Calculations on cadmium zinc telluride (CdZn2Te3) in Cm with HSE06 yield a calculated widest DOS gap near the Fermi level E_F of 1.893 eV and a calculated HOMO-LUMO gap of 1.893 eV.